First-principles data

We ran LDA on the (010) surface of monoclinic Ga4N2PAs in Cm (7.1 Å slab) and found that its ionization potential is 5.30 eV.
We ran SOGGA on a freestanding sheet of monoclinic ordered Hf0.5Ti0.5S0.5Se1.5 in C2/m (1L) and found that its work function is 5.37 eV.
When monoclinic HfNb5C4 in C2/m is calculated with mBEEF (remark: doubtful: it includes the strain energy of another functional's geometry), the energy of formation is -0.62 eV per atom.
When the (11-20) surface of Li4SrBi2 in R-3m (4.8 Å film) is calculated with r²SCAN+rVV10, the electron affinity is 2.58 eV.
We ran r²SCAN on iodine replacing tellurium (I_Te) (site 3 of 5) in monoclinic ordered Mg0.2Hg0.6Zn0.2Te in Cm (1 out of 15) (remark: doubtful) and found that its substitution energy is 0.58 eV.
We ran LDA on tin replacing arsenic (Sn_As) in rhombohedral Tl3AsS3 in R3m (1-in-4 doping, with +1.6% equibiaxial strain parallel to (0001)) (remark: doubtful: the moment doesn't fit the electron count, so bands are partly filled on this k-mesh) and found that its net spin moment of the cell is 0.876 μB and its largest spin moment on one atom is 0.124 μB.
When the (001) surface of orthorhombic Zr3Sn in Cmcm (10.3 Å slab) is calculated with r²SCAN+SOC, the density of states within about 0.2 eV of the Fermi level is 1.176 states/eV per atom.
We ran r²SCAN on indium replacing cadmium (In_Cd) in tetragonal SnCdSe2 in P4/mmm (1 out of 8) and found that its substitution energy is 0.09 eV.
We ran r²SCAN+D3(BJ) on the (11-20) surface of rhombohedral Ca2LaZn2Ga2 in R-3m (6.6 Å slab) and found that its density of states within about 0.2 eV of the Fermi level is 0.833 states/eV per atom.
When a neutral vacancy on the copper sublattice (V_Cu) (site 1 of 2) in hexagonal YbCu2 in P6_3/mmc (calculated in a cell of 36 atoms) is calculated with PBEsol (remark: doubtful: the average over energy may be far from the value at the Fermi level itself, and can even change the other way), the density of states within about 0.4 eV of the Fermi level is 2.978 states/eV per atom.
We ran HSE06 on a neutral vacancy on the fluorine sublattice (V_F) (site 2 of 3) in triclinic MgAuF5 in P-1 (calculated in a cell of 28 atoms) and found that its calculated gap between filled and empty levels is 2.855 eV, its net spin moment of the cell is 1 μB and its largest spin moment on one atom is 0.509 μB.
When scandium replacing zinc (Sc_Zn) in wurtzite zinc telluride (1 out of 18) is calculated with r²SCAN, the lattice constant a is 4.344 Å, the lattice constant c is 7.143 Å, the mean distance from the doped site to its 4 nearest neighbours is 2.817 Å and the change in volume per atom is 2.074 %.
When trigonal ordered Mg4.5Cd0.5Au3 in P-31m (dopants on mutually distant sites) is calculated with PET-OMAD-S (machine-learned potential), the interaction energy of the pair (negative for attraction) is -0.002 eV.
When the (10-10) surface of hexagonal Mg3Sc3Pd2Au in P-62m (6.2 Å slab) is calculated with r²SCAN+SOC, the work function is 3.42 eV.
We ran r²SCAN on a freestanding sheet of rhombohedral Zr3VTe8 in R-3m (1L) (remark: doubtful: the cells may be in different spin or electronic states, so their differences needn't come from the stated change) and found that its net moment is 0.14 μB per atom.
We ran mBEEF on zirconium replacing bismuth (Zr_Bi) in monoclinic Ba2BiNbO6 in C2/c (1 out of 4) and found that its net spin moment of the cell is 1 μB and its largest spin moment on one atom is 0.580 μB.
When tetragonal Hf2Cu2Ga in P4/mbm is calculated with BEEF-vdW, the density of states within about 0.4 eV of the Fermi level is 0.649 states/eV per atom.
When the (100) surface of Ca2Pd2Cu in Immm (6.4 Å film) is calculated with HSE06, the calculated band gap is 0.00 eV.
We ran MS1 on a neutral Fe-on-La antisite in La2FePdO6 in R-3 (30-atom cell, from the pure elements) (remark: not the ground state; doubtful: it includes the strain energy of another functional's geometry) and found that its defect formation energy is 6.91 eV.
When gold replacing aluminum (Au_Al) in 2H delafossite copper aluminum oxide (1 out of 8) is calculated with AM05+U (remark: doubtful), the net spin moment of the cell is 0.404 μB and the largest spin moment on one atom is 0.165 μB.
We ran PBEsol on Yb3GdCu8 in P-4m2 (remark: 4f moments left out) and found that its density of states within about 0.4 eV of the Fermi level is 0.695 states/eV per atom, its spin polarisation near the Fermi level is -15.39 % and its largest spin moment on one atom is 6.839 μB.
We ran PET-OMat-S (machine-learned potential) on trigonal MgScCu2Ga2 in P-3m1 (remark: without LO-TO splitting) and found that its top optical phonon is 291 cm⁻¹.
We ran PBEsol on a (11-20) film of La2Rh (about 8 Å thick, with Y for the outermost La) and found that its density of states within about 0.2 eV of the Fermi level is 1.107 states/eV per atom.
We ran LDA on the (010) surface of PtPdSi2 in P21/m (3.6 Å film) and found that its density of states within about 0.2 eV of the Fermi level is 0.655 states/eV per atom.